First-principles data

r2SCAN meta-GGA gives LiBaB3S6 [Cc] a powder d of 4.03 pm/V, a largest d with pump and harmonic polarised alike of 6.42 pm/V and a Miller ratio of 0.153 pm/V.